Task: estimate the r2SCAN + T-matrix and Boltzmann transport result for Ta_Ga in zinc-blende GaAs (q = +2, no scattering by free electrons or holes) (remark: this method missed its lab check on dopants that give free carriers; the defect's scattering is probably a little low).
Answer: κ_L at room temperature with 1 × 10¹⁷ defects/cm³ 42.5 W/m-K, lattice component of the thermal conductivity at room temperature with 1 × 10¹⁸ defects per cm³ 41.8 W/m-K, phonon thermal conductivity at room temperature and a defect density of 1 × 10¹⁹ cm⁻³ 36.6 W/m-K, κ_L at room temperature with 1 × 10²⁰ defects/cm³ 20.7 W/m-K and κ_L at room temperature with 1 × 10²¹ defects/cm³ 7.60 W/m-K

Task: estimate the optB86b-vdW on r2SCAN geometries result for dissolved Ca in MoN (space group Pnma) (rich limits from the elemental reference phases or the onset of spontaneous vacancy formation, neglecting secondary compound phases) (remark: the same calculation in r2SCAN missed its lab check; the perfect host can distort, which makes this less sure; this route is in doubt).
Answer: equilibrium activation energy Q for diffusion via Mo vacancies in the Mo-rich limit, measured from its lowest-energy site 3.74 eV and equilibrium activation energy for diffusion by the Mo vacancy mechanism, relative to its most stable site (N-rich limit) 2.67 eV

Task: estimate the r2SCAN+rVV10 result for an N atom (in C6H17HfN3; bonded to 2 C and Hf, and to Hf of the surface; N-C 1.48 Å, N-Hf 2.18 Å, N-surface Hf 2.39 Å) of the adsorbed product of the step O-Hf(NMe2)3* + O → O-Hf(NMe2)2(NMeCH2)* + OH (earlier: Hf(NMe2)4 binds at O-H and loses NMe2 as HNMe2) on hydroxylated monoclinic HfO2(-111), with 2.3 terminal OH and 2.3 bridging OH per nm² (coverage 0.76 per nm²) (remark: the product may have lower forms).
Answer: vertical offset Δz from the highest non-H atom of the pre-adsorption surface 0.8 angstrom

Task: estimate the LAK on r2SCAN geometries result for an O atom (bonded to 4 In; 3.62 Å from the defect) at interstitial H (charge -1; as a hydroxyl; nearest metals In at 2.6 Å, In at 2.8 Å, In at 2.8 Å, In at 2.8 Å and In at 2.8 Å) in amorphous In-Zn oxide (In:Zn = 5:1) (remark: such values missed their lab check; a learned potential made the glass; it may ionize in a larger cell; metals trap two of the electrons, and in HSE06 such forms are almost never as stable as charge +1; includes a lasting rearrangement of the glass).
Answer: ¹⁷O quadrupolar coupling constant C_Q 2.27 MHz

Task: estimate the r2SCAN+rVV10//rev-vdW-DF2 result for MoO2(acac)2 on Mo(110) bearing 9.1 O per square nanometre (1.75 nm² cell, acac: acetylacetonate) (remark: the same calculation in rev-vdW-DF2 missed its lab check on clean surfaces; an adsorbed state may be short-lived).
Answer: shift in adsorption energy vs. the clean surface (positive if weaker) 0.94 eV

Q: What does optB88-vdW//rev-vdW-DF2 give for Al(CH3)3 adsorbed on Al-terminated Al3Ta(110) precovered with 8.6 Cl per nm² (slab cell with a surface area of 1.4 nm²) (remark: the same calculation in rev-vdW-DF2 missed its lab check on clean surfaces; the surface itself rearranges; the layer rearranges into a lower form than its reference; the layer has a lower arrangement that the search missed; may include a further rebuilding of the surface)?
A: The ΔE_ads (negative for stable adsorption) is -0.70 eV.

Task: estimate the LAK on r2SCAN geometries result for a Ga atom (with a share of the trapped electrons; neighbours O at 1.91, 1.91 and 1.95 Å; nearest metal Ga at 2.48 Å; 1.52 Å from the defect) at an O vacancy (charge 0; the missing O was bonded to 1 In and 2 Ga; nearest metals Ga at 1.5 Å, Ga at 1.8 Å, In at 2.9 Å, In at 2.9 Å and Zn at 3.2 Å) in amorphous In-Ga-Zn oxide (In:Ga:Zn = 1:2:1) (remark: such values missed their lab check; a learned potential made the glass).
Answer: NQCC C_Q for Ga-71 -25.6 MHz and η_Q 0.58

Task: estimate the rev-vdW-DF2//r2SCAN+rVV10 result for the reaction O-GeF3* + H2O → O-GeF2(OH)* + HF (co-reactant's ligand exchange; following O-H* + GeF4 → O-GeF3* + HF; the grafted Ge is bonded to one O of the surface) on α-cristobalite SiO2(101) with 4.9 single silanols per nm² (1.63 nm² cell) (remark: r2SCAN+rVV10 missed its lab check on barriers; a higher saddle may lie on the way).
Answer: activation energy from the adsorbed state 0.38 eV, transition-state energy relative to the separated reactants -0.35 eV, reverse barrier height measured from the adsorbed product state 0.37 eV and overall barrier height including desorption, max(E_j − E_i) over all states i and later states j 0.68 eV

Task: estimate the r2SCAN with a full core hole result for a random O atom in amorphous oxide with a metal composition of In:Ga:Zn = 1:1:4 (without defects) (remark: such values missed their lab check; a learned potential made the glass).
Answer: O K-edge XAS onset energy averaged over 48 sites (at a cross section of 0.25 Mb, broadened by 1 eV, aligned to the experimental ZnO peak) 532.11 eV, minimum O K-edge absorption onset over 48 sites (cross-section threshold 0.25 Mb, 1 eV broadening, calibrated to the measured ZnO peak) 531.26 eV, max E_onset of the O K edge (48 sites, σ_abs = 0.25 Mb, broadening 1 eV, aligned to exp. ZnO peak) 532.98 eV, 1σ spread in the O K-edge onset energy across 48 sites 0.40 eV, mean E_onset at the O K edge (3 sites bonded to 2 Ga + 1 Zn, threshold 0.25 Mb, broadening 1 eV, calibrated to expt. ZnO peak) 532.75 eV and mean E_onset at the O K edge (11 sites bonded to 1 Ga + 2 Zn, threshold 0.25 Mb, broadening 1 eV, calibrated to expt. ZnO peak) 532.16 eV

Task: estimate the r2SCAN+rVV10 result for CF4 adsorbed on the clean AlN(10-10) surface (non-dissociative adsorption, θ = 1.08 nm⁻²) (remark: not checked against measurements).
Answer: binding energy to the surface (negative if bound) -0.38 eV

Q: What does binary-encounter-Bethe (BEB) theory on G0W0 levels//ωB97X-D3(BJ) give for gaseous Zn(NH2)2 (name: diamidozinc) (remark: not checked against measurements)?
A: The total electron ionization cross section at 10 eV is 0.154 Å², the total electron ionization cross section at 12 eV is 0.648 Å², the total electron ionization cross section at 15 eV is 1.54 Å², the total electron ionization cross section at 20 eV is 3.14 Å², the total electron ionization cross section at 30 eV is 5.50 Å² and the total electron ionization cross section at 50 eV is 7.72 Å².

Task: estimate the PBEsol ΔSCF on HSE06 geometries result for an N atom (bonded to 2 Si at 1.66 to 1.67 Å with an angle of 128°; 2.5 Å from the defect's centre; 0.3 Å into the amorphous Si3N4 from the interface) at interstitial H (charge -1; 0.8 Å into the Si from the interface) in a stack of (001)Si/Si3N4 structure (remark: atoms' shifts narrowly missed their lab check; one small model of the interface).
Answer: N 1s chemical shift from the average binding energy in the bulk-like region of the amorphous Si3N4 in the absence of the defect -2.27 eV, ΔE_init(N 1s) relative to the mean binding energy inside defect-free a-Si3N4 -1.68 eV and final-state term in ΔE_B(N 1s), taking the interior mean of the defect-free amorphous Si3N4 as zero -0.59 eV

Task: estimate the rev-vdW-DF2 result for an ordered monolayer of the amine C6H7N (R-NH2 → RNH2*, R = phenyl) on bare (-111)-oriented monoclinic ZrO2 surface (coverage 4.51 molecules nm⁻², 2 per surface cell) (remark: this kind of calculation missed its lab check).
Answer: monolayer height, measured from the uncoated surface's highest atom to the molecules' highest atom with H omitted 4.9 angstrom

Q: What does DD-r2SCAN + one-dimensional multiphonon theory with HSE06 coupling give for the Pt_Si–C_i complex in c-Si (total magnetic moment 0 μB for q = 0 and 1 μB for q = -1, metastable configuration at q = -1) (remark: the same atoms are lower as another defect; the spin is unsure; from an extrapolated curve; other routes probably dominate; such values missed their lab check badly, and real capture can be far faster)?
A: The electron capture cross-section σ_n at room temperature via direct multiphonon emission, defect charge q = 0 before capture is 1.8e-20 cm².

Q: What does r2SCAN ΔSCF give for an O atom (of a hydroxyl; neighbours Ga at 1.92 Å (which has 4 O), In at 2.15 Å (4 O); H at 0.987 Å; 0.99 Å from the defect) at an O vacancy holding two H (charge +2; as one H on metal and a hydroxyl; the missing O was bonded to 3 In and 1 Ga; nearest metals In at 2.0 Å, In at 2.2 Å, Ga at 2.4 Å, In at 2.8 Å and In at 3.8 Å) in amorphous InGaO_x (In/Ga = 1/1) (remark: a learned potential made the glass; without the cell's charged background, about 0.2 eV higher per unit of positive charge)?
A: The O 1s XPS binding energy shift vs. the mean over O atoms in the defect-free film is 1.65 eV.

Task: estimate the HSE06 ΔSCF on r2SCAN geometries result for an O atom (of a hydroxyl; neighbours Ga at 1.86 Å (which has 4 O), Ga at 2.04 Å (5 O); H at 1.007 Å; 1.01 Å from the defect) at interstitial H (charge +1; as a hydroxyl; nearest metals Ga at 2.3 Å, Ga at 2.5 Å, Zn at 2.6 Å, Ga at 2.6 Å and Zn at 3.1 Å) in amorphous GaZnO_x (Ga/Zn = 5/1) (remark: a learned potential made the glass; without the cell's charged background, about 0.2 eV higher per unit of positive charge).
Answer: O 1s XPS binding energy shift vs. the mean over O atoms in the defect-free film 0.93 eV